Computed values

an N vacancy near the interface of Si3N4 on GaN(1-100), 3.5 Å into the amorphous Si3N4 from interface 2, at a site bonded to 3 Si by HISS (remark: one site in one model; shallow levels aren't counted; the defect moves or rebonds away from this site) => preferred charge state in the p-type limit (Fermi level at the GaN VBM) 1 e, favored charge state under n-type-limit conditions, E<sub>F</sub> = E<sub>C</sub> of GaN -1 e
interstitial H near the interface of SiO2 on GaN(1-100), 3.3 Å into the amorphous SiO2 from interface 1, bonded to 1 O at charge +1, bonded to 1 Si at charge -1 by HISS (remark: one site in one model; shallow levels aren't counted; its depth differs with its charge) => preferred charge state in the p-type limit (Fermi level at the GaN VBM) 1 e, favored charge state under n-type-limit conditions, E<sub>F</sub> = E<sub>C</sub> of GaN -1 e
an N vacancy with added F near the interface of Al2O3 on GaN(0001), 0.9 Å into the GaN from interface 2, the N face, (000-1), of GaN against Al2O3 by r²SCAN (remark: one site in one model; shallow levels aren't counted) => preferred charge state in the p-type limit (Fermi level at the GaN VBM) 2 e, favored charge state under n-type-limit conditions, E<sub>F</sub> = E<sub>C</sub> of GaN 0.00 e
missing aluminum atom near the interface of Al<sub>0.25</sub>Ga<sub>0.75</sub>N coherently grown on GaN(0001), in Al<sub>0.25</sub>Ga<sub>0.75</sub>N, 3.5 Å from interface 2 (GaN (000-1), N face, against Al<sub>0.25</sub>Ga<sub>0.75</sub>N), 4 N neighbours by HISS (remark: one site in one model; shallow levels aren't counted; the defect moves or rebonds away from this site; a broken-symmetry spin state) => preferred charge state in the p-type limit (Fermi level at the GaN VBM) 4 e, favored charge state under n-type-limit conditions, E<sub>F</sub> = E<sub>C</sub> of GaN -3 e
near-interface N vacancy complexed with 2 H atoms at Al<sub>2</sub>SiO<sub>5</sub>/GaN(0001), 1.5 Å from the Al<sub>2</sub>SiO<sub>5</sub>/Ga-face GaN(0001) interface (interface 1), on the GaN side by TASK (remark: one site in one model; shallow levels aren't counted; the passivant doesn't stay bonded at the defect; the defect moves or rebonds away from this site; includes a wider rearrangement of the stack; its depth differs with its charge) => preferred charge state in the p-type limit (Fermi level at the GaN VBM) 5 e, favored charge state under n-type-limit conditions, E<sub>F</sub> = E<sub>C</sub> of GaN -1 e